Computed values

[r²SCAN+SOC] Li3TaO4 (P2/c): valence-band spin splitting Δ_v = 0.00 meV, valence-band spin-splitting coefficient α = 0.00 eV Å, energy separation of the spin-split conduction bands = 0.00 meV, conduction-band spin-splitting coefficient α = 0.00 eV Å
[r²SCAN shifted to the HSE06 gap] Na2Cl3F6 (C2/c): refractive index along the a axis at 589 nm = 0.09, n_b(589 nm) = 1.38, n(589 nm, E ⊥ ab) = 2.10
[r²SCAN+U] CuPdPuO6 (P-1): local magnetic moment on Pu = 1.93 μ_B
[r²SCAN+rVV10] Cu2TiSe3 (P21/m): average volume of copper atoms by Bader partitioning = 12.9 Å^3, average volume of titanium atoms by Bader partitioning = 9.9 Å^3, average volume of selenium atoms by Bader partitioning = 28.5 Å^3